Crystal	System	Theory	Remark	Result
(H3Si)3N adsorbed on pristine AlN(10-10)	non-dissociative adsorption, θ = 1.08 nm⁻²	r2SCAN+rVV10	at best metastable, as a reacted form is lower in r2SCAN+rVV10	deformation energy of the surface 0.07 eV; deformation energy of the adsorbate 0.20 eV; interaction energy of the deformed adsorbate and surface -1.55 eV; nonlocal dispersion term of the adsorption energy -0.43 eV
ZrCl4 adsorbed on Si(111), with one OH on each top Si atom	coverage 0.87 per nm², intact	r2SCAN+rVV10	an idealized termination; at best metastable, as a reacted form is lower in r2SCAN+rVV10	deformation energy of the surface 1.29 eV; deformation energy of the adsorbate 1.44 eV; interaction energy of the deformed adsorbate and surface -3.87 eV; nonlocal dispersion term of the adsorption energy -0.50 eV; zero-point energy change on adsorption 0.02 eV; highest harmonic wavenumber of the adsorbate 392 cm-1
TiF4 adsorbed on bare monoclinic HfO2(-111)	coverage 0.76 per nm², intact	r2SCAN+rVV10	-	deformation energy of the surface 2.86 eV; deformation energy of the adsorbate 3.20 eV; interaction energy of the deformed adsorbate and surface -9.17 eV; nonlocal dispersion term of the adsorption energy -0.44 eV; zero-point energy change on adsorption 0.05 eV; highest harmonic wavenumber of the adsorbate 752 cm-1
EtOH adsorbed on zinc-blende ZnS(110), with one H2S for each top Zn, a third of them split into SH and H	non-dissociative adsorption, θ = 0.82 nm⁻²	r2SCAN+rVV10	-	deformation energy of the surface 0.17 eV; deformation energy of the adsorbate 0.02 eV; interaction energy of the deformed adsorbate and surface -0.77 eV; nonlocal dispersion term of the adsorption energy -0.18 eV